Computed values

1. ZrTi2VSi4 (Pmmm): RPBE mean atomic volume 15.4 Å³/atom